Simulation summary

SCAN gives Y5LiIn4 (P4/mmm) (4 GPa) a DOS near EF (about ±0.2 eV) of 0.614 states/eV per atom.

GGA-PBEsol predicts that ZrMoCN (P3m1) has a DOS near EF (about ±0.2 eV) of 0.404 states/eV per atom.

LAK gives Co2PdGeSi2 (P4/mmm) (12 GPa) a DOS near EF (about ±0.2 eV) of 0.302 states/eV per atom, a spin polarization around the Fermi energy of -4.34 % and a largest atomic spin magnetic moment of 0.810 μB.

vdW-DF3-opt2 gives HfCuIr2Co2Al2 (P-4m2) (+1.5% biaxial strain parallel to (001)) a DOS near EF (about ±0.2 eV) of 0.367 states/eV per atom.

v2-sregTM predicts that AgCS3 (R-3c) has a DOS near EF (about ±0.2 eV) of 0.424 states/eV per atom.

GGA-PBEsol predicts that MgTaRu2 (P4/mmm) has a DOS near EF (about ±0.2 eV) of 0.567 states/eV per atom, a mean magnitude of the group velocity on the Fermi surface of 4.625 10⁵ m/s, a Hill shear modulus of 94.24 GPa, a Young's modulus (Voigt–Reuss–Hill average) of 241.6 GPa, a single-crystal elastic constant C11 of 366.1 GPa and a single-crystal elastic constant C12 of 138.3 GPa.

LDA predicts that SrCoZnGa2 (P4/mmm) has a DOS near EF (about ±0.2 eV) of 0.684 states/eV per atom.

GGA-PBEsol predicts that MgSnSe2 (P-6m2) has a DOS near EF (about ±0.2 eV) of 0.051 states/eV per atom, a Hill shear modulus of 9.89 GPa, a Young's modulus (Voigt–Reuss–Hill average) of 27.64 GPa, a single-crystal elastic constant C11 of 60.04 GPa, a single-crystal elastic constant C12 of 57.59 GPa and a single-crystal elastic constant C13 of 14.64 GPa.

r2SCAN+D3(BJ) predicts that NbSe2 (Fmm2) has a DOS near EF (about ±0.2 eV) of 0.910 states/eV per atom and a mean magnitude of the group velocity on the Fermi surface of 2.371 10⁵ m/s.

GGA-PBEsol predicts that ordered MnAl1.5Ga1.5 (C222) (-2.4% biaxial strain parallel to (001)) has a DOS near EF (about ±0.2 eV) of 0.386 states/eV per atom, a spin polarization around the Fermi energy of 21.90 %, a largest atomic spin magnetic moment of 1.850 μB and an avg. in-plane stress (+ = tension) of -6.575 GPa.

HSE gives Fe2In3 (P-3m1) (-1% biaxial strain parallel to (0001)) a DOS near EF (about ±0.2 eV) of 0.250 states/eV per atom, a spin polarization around the Fermi energy of -10.67 %, a largest atomic spin magnetic moment of 2.889 μB, an energy relative to the unstrained structure of 2.201 meV per atom and an avg. in-plane stress (+ = tension) of -1.778 GPa.

OFR2 gives Ti5MoCo4 (P4/mmm) (+1.5% biaxial strain parallel to (001)) a DOS near EF (about ±0.2 eV) of 1.015 states/eV per atom.

GGA-PBEsol gives WPtNi2Al4 (R3m) (+1.5% [11-20] uniaxial strain) a DOS near EF (about ±0.2 eV) of 0.558 states/eV per atom, an energy relative to the unstrained structure of 1.458 meV per atom and a uniaxial stress (tension positive) of 2.385 GPa.

GGA-PBEsol gives IrRuZnGa (F-43m) (+1% biaxial strain in the (110) plane) a DOS near EF (about ±0.2 eV) of 0.946 states/eV per atom, a mean magnitude of the group velocity on the Fermi surface of 4.295 10⁵ m/s, an energy relative to the unstrained structure of 3.137 meV per atom and an avg. in-plane stress (+ = tension) of 3.854 GPa.

vdW-DF2 predicts that MgIr2Ga2 (P4/mbm) has a DOS near EF (about ±0.2 eV) of 0.251 states/eV per atom.

rSCAN predicts that Mg2Y3Sn (P-3m1) ((0001) in-plane biaxial strain of +2.4%, no out-of-plane cell relaxation) has a DOS near EF (about ±0.2 eV) of 0.632 states/eV per atom.